DFT results

all-amorphous HfO₂-on-SiO₂ stack, Hf atom (bonded to 5 O at 1.90 to 2.14 Å; 2.4 Å from the defect's centre; 0.6 Å into the amorphous HfO2 from the interface) at an O vacancy (charge +2; 2.7 Å into the amorphous HfO2 from the interface) in a stack
functional: r2SCAN ΔSCF on HSE06 geometries
remark: atoms' shifts narrowly missed their lab check; one small model of the interface; includes a wider rearrangement of the stack; the frozen core made Hf's shifts 21% too large in test molecules
Hf 4f binding energy shift relative to the average inside the defect-free amorphous HfO₂: 0.67 eV

orthorhombic Hf₀.₅Zr₀.₅O₂ MIM structure (W(001) electrodes, O excess of 6.0 atoms/nm²), Hf atom (bonded to 7 O at 2.09 to 2.27 Å; 2.3 Å from the defect's centre; 2.8 Å into the orthorhombic Hf0.5Zr0.5O2 from the electrode's outer plane that the polarization points away from) at an O vacancy (3.9 Å into the orthorhombic Hf0.5Zr0.5O2 from the electrode's outer plane that the polarization points away from) in a stack
functional: r2SCAN ΔSCF
remark: atoms' shifts narrowly missed their lab check; one small model of the interface; the stack has a lower, rebuilt form; includes a wider rearrangement of the stack; a final state screened by an electron from the metal, up to 1 eV under the poorly screened one; the frozen core made Hf's shifts 21% too large in test molecules
ΔE_B(Hf 4f) relative to the same atom in the defect-free system: -0.03 eV

MIM structure with a monoclinic HfO₂(010) dielectric, TiN(001) electrodes and 7.5 × 10¹⁴ cm⁻² of excess O, Hf atom (bonded to 7 O at 2.01 to 2.23 Å; 3.4 Å from the defect's centre; 3.7 Å into the monoclinic HfO2(010) from the electrode's outer plane) at La on Hf's site (3.0 Å into the monoclinic HfO2(010) from the electrode's outer plane) in a stack
functional: r2SCAN ΔSCF
remark: atoms' shifts narrowly missed their lab check; one small model of the interface; includes a wider rearrangement of the stack; the shift's zero is unsure by a few tenths of an eV; the frozen core made Hf's shifts 21% too large in test molecules
binding-energy shift of the Hf 4f photoelectron line from its mean position in defect-free m-HfO₂(010) at 3–5.5 Å from the metal: -0.82 eV

orthorhombic Hf₀.₅Zr₀.₅O₂(100) slab supported on non-crystalline SiO₂, Hf atom (bonded to 7 O at 2.04 to 2.23 Å; 6.2 Å from the defect's centre; 4.0 Å into the orthorhombic Hf0.5Zr0.5O2 from the interface) at interstitial H (charge +1; 2.2 Å into the orthorhombic Hf0.5Zr0.5O2 from the interface) in a stack
functional: PBEsol ΔSCF on HSE06 geometries
remark: atoms' shifts narrowly missed their lab check; one small model of the interface; the alloy is an ordered stand-in; the frozen core made Hf's shifts 21% too large in test molecules
ΔE_B(Hf 4f) relative to the same atom in the defect-free system: 0.10 eV
ΔE_B^initial(Hf 4f) vs. the same atom without the defect: 0.11 eV
screening part of the defect-induced Hf 4f core-level shift (same atom, with vs. without the defect): -0.01 eV

all-amorphous HfO₂-on-Al₂O₃ stack, Hf atom (bonded to 7 O at 2.06 to 2.27 Å; 5.8 Å into the amorphous HfO2 from the interface) in a stack
functional: HSE06 ΔSCF
remark: atoms' shifts narrowly missed their lab check; one small model of the interface; the frozen core made Hf's shifts 21% too large in test molecules
core-level shift (CLS) of Hf 4f from its mean binding energy at interior sites of the amorphous HfO₂: 0.11 eV

amorphous HfO2 on monolayer WS2, Hf atom (bonded to 7 O at 2.03 to 2.30 Å; 2.3 Å into the amorphous HfO2 from the interface) in a stack
functional: PBEsol ΔSCF on HSE06+D3(BJ) geometries
remark: atoms' shifts narrowly missed their lab check; one small model of the interface; the frozen core made Hf's shifts 21% too large in test molecules
core-level shift (CLS) of Hf 4f from its mean binding energy at interior sites of the amorphous HfO₂: 0.07 eV
initial-state contribution to the Hf 4f core-level shift relative to the mean line inside the amorphous HfO₂: 0.12 eV
total minus initial-state Hf 4f core-level shift (both relative to the mean line inside the amorphous HfO₂): -0.05 eV

monoclinic hafnium(IV) oxide, hafnium-site mercury, charge -2, atom: Hf with 7 O at 1.95 to 2.32 Å, 3.9 Å from the defect
functional: PBEsol ΔSCF on r2SCAN geometries
remark: such values missed their lab check, which had only other elements; the frozen core may make Hf's shifts 10 to 20% too large
Hf 4f binding energy shift with respect to the pristine bulk: -0.58 eV

HfO₂/GaN(0001) interface, Hf atom (bonded to 6 O at 2.00 to 2.20 Å; 1.9 Å into the amorphous HfO2 from the interface at the Ga face (0001) of GaN) in a stack
functional: PBEsol ΔSCF on HSE06 geometries
remark: atoms' shifts narrowly missed their lab check; one small model of the interface; the frozen core made Hf's shifts 21% too large in test molecules
core-level shift (CLS) of Hf 4f from its mean binding energy at interior sites of the amorphous HfO₂: -0.03 eV
initial-state contribution to the Hf 4f core-level shift relative to the mean line inside the amorphous HfO₂: -0.11 eV
total minus initial-state Hf 4f core-level shift (both relative to the mean line inside the amorphous HfO₂): 0.08 eV